Task: estimate the DFT-r2SCAN result for interstitial H in the stack W(110)/amorphous Al2O3/W(110), with 6.2 additional O/nm² (in the electrode, 3.8 Å from interface 1, 8.8×10¹³ cm⁻²) (remark: one site in one model).
Answer: nearest-neighbour distance of the H atom (H–W) 1.85 Å and charge state of the H atom by Bader charge partitioning -0.58 e